Calculated properties

Q: What does optB88-vdW//rev-vdW-DF2 give for the reaction SiHF3* → SiF3* + H* on Ni-terminated δ-Ni2Si(100) (axes b < a < c) (remark: the same calculation in rev-vdW-DF2 missed its lab check; it probably has a faster way to split)?
A: The transition-state energy relative to the adsorbed reactant is 0.10 eV and the apparent activation barrier, referenced to the gas-phase reactant is -0.89 eV.

Task: estimate the r2SCAN result for the Ti-doped (20-21)[1-210] symmetric tilt GB in hcp Ru (optimal segregation site, A = 0.72 nm² per solute atom).
Answer: closest Ti-Ru separation at the solute atom 2.69 Å, Bader charge on the Ti solute atom 1.47 e and volume of the Voronoi polyhedron around the Ti solute 14.9 Å^3

Task: estimate the HSE06 (relaxed in HSE06) result for interstitial O in amorphous In-Zn oxide (In:Zn = 2:1) (mean over sites, Fermi level at the conduction band minimum, against ½O2) (remark: a learned potential made the glass; not checked against measurements, and a related check on crystals missed).
Answer: E$_{form}$, charge state 0 0.78 eV, E$_{form}$, charge state -1 0.60 eV and E$_{form}$, charge state -2 -0.40 eV

Task: estimate the r2SCAN+rVV10 result for a 2-atom Ag cluster on TiN(111), with a full layer of O in the places of the next N (lowest heaped or upright form) (remark: an idealized termination).
Answer: closest Ag···Ag contact within the cluster 2.56 Å, shortest distance to a surface O atom 2.29 Å, net Bader charge of the cluster 0.35 e, total Hirshfeld spin moment of the cluster 0.3 Bohr magnetons and cluster adhesion energy referenced to the unrelaxed gas-phase cluster in its supported shape (positive means bound) 0.78 eV

Q: What does r2SCAN with HSE06 band edges give for lithium at the zinc position (LiZn) in ZnO (remark: a further charge may be stable; this method missed its lab check)?
A: The most positive stable charge is 0.00 e and the lowest thermodynamically stable charge state is -1 e.

Q: What does optB88-vdW//r2SCAN+rVV10 give for the reaction [C5H7O2]* + Mo(cht)(CO)3 → [C5H7O2]Mo(cht)(CO)2* + CO (Mo(cht)(CO)3 = tricarbonyl(cycloheptatriene)molybdenum) at a full inhibitor layer of acetylacetone (enol) (bound by Hacac → C5H7O2* + ½ H2; 3.3 per nm²) on clean molybdenum (110) surface (surface cell area 1.54 nm²) (remark: not checked against measurements)?
A: The reaction energy to the adsorbed products, relative to the separated reactants is 1.28 eV and the overall reaction energy, separated reactants to separated products is 1.30 eV.

Q: What does HSE06 give for the Cl-for-O substitution in amorphous In-Zn oxide with 1 In to every 3 Zn (mean over sites, Fermi level at the conduction band minimum, against ½Cl$_{2}$ and ½O$_{2}$) (remark: a learned potential made the glass; not checked against measurements; some sites trap no further electrons)?
A: The E$_{form}$, charge state +1 is 1.43 eV.

Task: estimate the r2SCAN-D4//ωB97X-D3(BJ) result for the gas-phase dissociative ionization e⁻ + CoCl2(OMe2) → CoCl(OMe2) + Cl⁺ + 2 e⁻ (remark: not checked against measurements).
Answer: thermodynamic threshold energy at 0 K 16.81 eV

Task: estimate the r2SCAN on r2SCAN+rVV10 geometries result for a surface Si atom (bonded to 4 Ni and Si, and to O of the adsorbate; level with the adsorbate-free surface's top heavy atom) beside intact adsorbed WOCl4 on bare NiSi(010), in the setting Pnma, whose b is the shortest axis (coverage 0.89 per nm²) (remark: the thin slab distorts; the surface is metastable, as it has a lower form; at best metastable, as a reacted form is lower).
Answer: ground-state QTAIM charge of Si 0.98 e and final-state Bader charge of Si, including the core-hole charge 0.32 e

Task: estimate the B3LYP-D4/C-PCM with 12 explicit outer waters result for [Fe(C$_{2}$H$_{3}$N$_{3}$)(H$_{2}$O)$_{5}$]²⁺ dissolved in water (octahedral, quintet, ligand bound by 1 ring N, protonated at ring N; ligand, in any protonation state: 1,2,4-triazole).
Answer: Fe–N(ligand ring) bond length (mean) 2.159 Å, average Fe–O$_{w}$ bond distance 2.180 Å, number of solute–outer water hydrogen bonds with the solute as donor 10 and total number of HBs accepted from the outer solvating waters 2

Q: What does ωB97M-V//r2SCAN+rVV10 give for the reaction Al(HCOO)* + F* + HCOOH(g) → Al(HCOO)2* + HF(g) at a top Al atom (originally bonded to 5 F) on five-coordinate site of α-AlF$_{3}$(01-12) (1.92 nm² supercell) (remark: not checked against measurements; a state may be metastable)?
A: The energy change on ligand uptake is 0.04 eV.

Task: estimate the r2SCAN ΔSCF result for a Zn atom (with a share of the trapped electrons; neighbours O at 1.91 and 1.93 Å; nearest metal In at 2.61 Å; 1.48 Å from the defect) at an O vacancy holding one H (charge -1; as H on metal; the missing O was bonded to 2 In and 1 Ga; nearest metals Zn at 1.5 Å, In at 1.9 Å, Zn at 2.1 Å, Zn at 2.6 Å and Ga at 3.0 Å) in amorphous InGaZnO4 (cooled at 270 K/ps) (remark: not checked against measurements; a learned potential made the glass; metals trap two of the electrons, and in HSE06 such forms are almost never as stable as charge +1; includes a lasting rearrangement of the glass; without the cell's charged background, about 0.2 eV higher per unit of positive charge).
Answer: Zn 2p XPS binding energy shift vs. the mean over Zn atoms in the defect-free film 0.42 eV

Q: What does ωB97X-D3(BJ) give for gaseous SiCl2(OtBu) (name: (tert-butoxo)dichlorosilicon)?
A: The Hirshfeld charge q(Si) is 0.32 e, the least positive Hirshfeld partial charge among the chlorine atoms is -0.13 e, the max. Hirshfeld charge on one Cl atom is -0.12 e, the q$_{Hirshfeld}$(OtBu) is -0.08 e, the Hirshfeld spin density on Si is 0.66 and the lowest Hirshfeld spin population among the chlorine atoms is 0.11.

Q: What does r2SCAN+rVV10 give for hydroxyl-terminated m-HfO$_{2}$ (-111), 2.3 terminal plus 2.3 bridging OH per nm², at a HCl coverage of 4.6 per nm² (1.31 nm² supercell)?
A: The energy of the slab's highest occupied electronic state, with the vacuum level at zero is -7.81 eV and the conduction band minimum of the slab relative to vacuum is -3.34 eV.

Q: What does PBE0-D3(BJ)/SMD//B3LYP-D4 give for the aqueous reaction of water with the Al$_{2}$O$_{3}$ model cluster Al(OH)$_{2}$(H$_{2}$O)-OAl(OH)$_{2}$(H$_{2}$O) that breaks the Al–O bond (pure-water hydrolysis, 3 explicit water molecules added) (remark: this method missed its lab check; the change with temperature is unreliable; the metal has fewer neighbors than in many solids, so may react far more easily than its film; the metal may hold too few waters; ωB97M-V's barriers on metals are below measured ones; forms with a further bridge, which can be much lower, were left out)?
A: The log10 of the per-bond transition state theory rate in s⁻¹ at 80 °C in pure H2O is 8.3 and the log10 of the per-bond transition state theory rate in s⁻¹ at 160 °C in pure H2O is 7.4.

Task: estimate the transition-state theory on rev-vdW-DF2//r2SCAN+rVV10 result for the reaction O-H* + MoO2Cl2 → O-MoO2Cl* + HCl (first ligand exchange) on 4H-SiC(0001), with one OH on each top Si atom (0.98 nm² cell) (remark: r2SCAN+rVV10 missed its lab check on barriers; a higher saddle may lie on the way; on the hexagonally stacked one of this polytype's two terraces).
Answer: lg(k/s⁻¹), adsorbed state → TS, at 300 °C 4.9 and lg(k/s⁻¹), adsorbed state → TS, at 400 °C 5.8

Q: What does a collision-limit estimate on ωB97M(2)//PBE0-D3(BJ) give for the gas-phase reaction InMe2(GeH3) → InMe2 + GeH3 (remark: not checked against measurements)?
A: The upper-limit estimate of log10(k$_{∞}$ / s⁻¹) at T = 200 °C is -11.5, the upper-limit estimate of log10(k$_{∞}$ / s⁻¹) at T = 300 °C is -6.5 and the upper-limit estimate of log10(k$_{∞}$ / s⁻¹) at T = 400 °C is -3.1.

Task: estimate the rev-vdW-DF2 result for the decomposition of chemisorbed or physisorbed HN(CH$_{3}$)$_{2}$ to surface-bound N(CH$_{3}$)$_{2}$ and H on Al/Ir-terminated IrAl(110) (remark: not checked against measurements).
Answer: reaction energy relative to isolated adsorbed species, without coadsorbate interactions 0.04 eV

Task: estimate the LDA result for the rutile polymorph of TiO$_{2}$ ((111) film strained 50% of the way to the lattice of SnO2, space group Cc, the ideal rutile cell's axes a ≤ b) (remark: not checked against measurements; undoped rutile TiO2 comes out much too soft).
Answer: average polar displacement of Ti along a 0.035 Å, site-averaged Ti polar displacement δ$_{b}$ 0.035 Å and avg. Ti polar shift ∥ c 0.052 Å

Task: estimate the DLPNO-CCSD(T)/CBS//B3LYP-D4 plus ωB97M-V/SMD solvation result for the aqueous oxidation of the Si-Si bond of Si(SiH3)2(OH)-SiH3 (a cluster model of silicon) by H2O2 (2 further explicit waters, etchant at 1 mol/L, multistep oxidation) (remark: this method missed its lab check; the change with temperature is unreliable).
Answer: base-10 logarithm of the per-bond Eyring rate in s⁻¹ at 80 °C and an etchant concentration of 1 mol L⁻¹ -5.5

Task: estimate the r2SCAN result for an O atom (bonded to 1 In and 3 Zn; 3.42 Å from the defect) at interstitial H (charge -1; as H on metal; nearest metals Zn at 1.6 Å, In at 2.0 Å, Zn at 2.3 Å, Zn at 2.8 Å and In at 3.3 Å) in amorphous In-Zn mixed oxide with a molar In-to-Zn ratio of 1:2 (remark: not checked against measurements; a learned potential made the glass; usually not the lowest form at this charge; without the cell's charged background, about 0.2 eV higher per unit of positive charge; with the core hole its sign may differ).
Answer: ΔE$_{B}$(O 1s, initial state) with respect to the pristine-film O average 0.13 eV and initial-state O 1s core-level binding energy shift relative to the same atom in the defect-free structure -0.07 eV

Q: What does RPBE on r2SCAN geometries give for the intrinsic I$_{2}$ fault on the (0001) plane in Hf (#194) (ε$_{zz}$ = +3% (z ∥ plane normal), enthalpy at the corresponding fixed σ$_{zz}$) (remark: not checked against measurements)?
A: The fault energy per unit area is 235 mJ/m².

Q: What does transition-state theory on rev-vdW-DF2//r2SCAN+rVV10 give for the reaction N-H* + Hf(OiPr)4 → N-Hf(OiPr)3* + iPrOH (Hf(OiPr)4 = tetraisopropoxohafnium) at a full inhibitor layer of acetylacetone (enol) (bound by Hacac + NH2* → C5H7O2* + NH3; 3.4 per nm²) on amorphous Si$_{3}$N$_{4}$, surface groups: 4.3 NH$_{2}$/nm² + 4.3 NH/nm² (1.16 nm² supercell, gas pressure 10 Pa) (remark: not checked against measurements; from a constrained structure, not a true saddle; its edge-sharing tetrahedra may be unusually reactive; one patch of a glass that a learned potential made; the slab has a lower form; with estimated vibrations)?
A: The base-10 logarithm of the reactive sticking coefficient, 250 °C is -53.3.

Q: What does harmonic transition-state theory on r2SCAN+rVV10//rev-vdW-DF2 give for the reaction between an adsorbed hydrogen atom and adsorbed Ta(CH$_{3}$CH(CH$_{2}$)CH$_{3}$)F$_{4}$ yielding surface-bound TaF$_{4}$ and CH$_{3}$CH(CH$_{3}$)CH$_{3}$ on the aluminum-terminated Al$_{3}$Ta(110) surface (remark: the same calculation in rev-vdW-DF2 missed its lab check on barriers; a lower minimum lies just before the saddle)?
A: The log10 of the forward rate constant in s⁻¹ at 200 °C, per site at unit coverages is 9.4, the log10 of the forward rate constant in s⁻¹ at 300 °C, per site at unit coverages is 10.1 and the log10 of the forward rate constant in s⁻¹ at 400 °C, per site at unit coverages is 10.6.

Task: estimate the CCSD(T)//ωB97X-D3(BJ) result for the gas-phase dipolar dissociation e⁻ + GeH$_{2}$F → GeH$_{2}$⁺ (ion–neutral complex) + F⁻ + e⁻ (remark: not checked against measurements).
Answer: thermodynamic threshold energy at 0 K 9.74 eV

Task: estimate the scalar-relativistic LDA result for an isolated pair of neutral Al and Cs atoms (lowest electronic state found, classical scattering by the repulsive part of the potential, by centre-of-mass energy) (remark: not checked against measurements).
Answer: elastic momentum-transfer cross section Q$_{m}$ at 100 eV 4.53 Å², elastic momentum-transfer cross section Q$_{m}$ at 300 eV 2.50 Å², elastic momentum-transfer cross section Q$_{m}$ at 1000 eV 1.24 Å² and elastic momentum-transfer cross section Q$_{m}$ at 3000 eV 0.581 Å²

Task: estimate the B2GP-PLYP-D3(BJ)//ωB97X-D3(BJ) result for the gas-phase dissociation AlBr3(NCMe) → AlBr2(NCMe) + Br (NCMe: acetonitrile) (remark: not checked against measurements).
Answer: bond dissociation energy at 0 K 4.53 eV

Task: estimate the PBE0-D3(BJ)//ωB97X-D3(BJ) result for the gas-phase dissociative ionization e⁻ + IrCp(CO)(py) → IrCp(CO)⁺ + pyridine + 2 e⁻ (py: pyridine) (remark: not checked against measurements).
Answer: thermodynamic threshold energy at 0 K 8.79 eV

Q: What does r2SCAN+rVV10 give for a neutral As atom on N's site in clean GaN(0001)-(2×2) surface with Ga adatoms (1.05 nm² supercell) (remark: this method missed its lab check; includes a rearrangement of the surface)?
A: The E$_{seg}$(6→4), negative = favourable is -0.54 eV.

Task: estimate the HSE06 result for Sn on Se's site in free-standing monolayer 2H-MoSe2 (remark: a lower bound, as the guest's own compounds aren't counted; not checked against measurements).
Answer: defect formation energy in the neutral charge state, Mo-rich limit, α-Sn reference 1.62 eV and defect formation energy in the neutral charge state, Se-rich limit, α-Sn reference 2.78 eV

Task: estimate the HSE06-D3(BJ)//r2SCAN+rVV10 result for the reaction [C2H5O]* + MoO2Cl2 → Cl* + [C2H5O]MoO2Cl at a full inhibitor layer of ethanol (bound by EtOH + OH* → C2H5O* + H2O; 3.4 per nm²), less one molecule per cell, on OH-terminated a-WO$_{3}$ (4.1 OH/nm²) as a model for tungsten native oxide (surface cell area 1.46 nm²) (remark: not checked against measurements; from a constrained structure, not a true saddle; one patch of a glass that a learned potential made; the true top may be higher).
Answer: E$_{TS}$ relative to the separated reactants 0.22 eV and transition-state energy relative to the adsorbed state 1.08 eV

Q: What does rev-vdW-DF2 give for CH$_{3}$C(CH$_{3}$)CH$_{3}$(ads) on RuAl(100) with Al termination?
A: The net adsorbate charge (Bader partitioning of the electron density) is -0.83 e, the work function change upon adsorption at one adsorbate per 1.07 nm² is 0.27 eV and the harmonic ν$_{max}$ of the adsorbate is 2952 cm⁻¹.